[DFT-HSE06] cubic perovskite TaNaO3: calculated E_g = 3.83 eV [expt.: TaNaO3 (perovskite): band gap 4.0 eV (undoped photocatalyst)]
[DFT-PBEsol] GaZn3Ni3Sb (Amm2, #38), P = 12 GPa: calculated E_g = 0.00 eV